{"compound": "Al4PdIr3La2", "space_group": "P-4m2", "method": "r2SCAN", "plasma frequency [eV]": 3.83, "rms Fermi velocity [×10⁵ m/s]": 4.26, "resistivity times mean free path [×10⁻¹⁶ Ω m²]": 15.1, "lowest plasma frequency [eV]": 3.06, "highest plasma frequency [eV]": 4.17, "resistivity times mean free path along best axis [×10⁻¹⁶ Ω m²]": 12.6}
{"compound": "Cu2Cs3O4", "space_group": "Cmcm", "method": "r2SCAN", "hole mass (along c) [m_e]": 7.5}